{"compound": "MgNiPdGa", "space_group": "F-43m", "method": "r2SCAN", "remark": "metallic, and in good metals electrons carry most of the heat", "bulk over shear modulus": 4.20, "longitudinal sound speed [km/s]": 4.78, "transverse sound speed [km/s]": 2.03, "mean sound speed [km/s]": 2.30, "Debye temperature [K]": 285, "minimum lattice thermal conductivity [W/(m K)]": 0.86}
{"compound": "Ni3PdGe4", "space_group": "Pm", "method": "r2SCAN", "remark": "metallic, and in good metals electrons carry most of the heat", "bulk over shear modulus": 2.26, "longitudinal sound speed [km/s]": 5.23, "transverse sound speed [km/s]": 2.76, "mean sound speed [km/s]": 3.08, "Debye temperature [K]": 381, "minimum lattice thermal conductivity [W/(m K)]": 1.0}
{"compound": "Mg4AuGa", "space_group": "P4/mmm", "method": "r2SCAN", "remark": "metallic, and in good metals electrons carry most of the heat", "bulk over shear modulus": 2.81, "longitudinal sound speed [km/s]": 4.10, "transverse sound speed [km/s]": 2.02, "mean sound speed [km/s]": 2.26, "Debye temperature [K]": 240, "minimum lattice thermal conductivity [W/(m K)]": 0.58}
{"compound": "V5NiPd4", "space_group": "P4/mmm", "method": "r2SCAN", "remark": "metallic, and in good metals electrons carry most of the heat", "bulk over shear modulus": 2.14, "longitudinal sound speed [km/s]": 5.51, "transverse sound speed [km/s]": 2.96, "mean sound speed [km/s]": 3.30, "Debye temperature [K]": 410, "minimum lattice thermal conductivity [W/(m K)]": 1.1}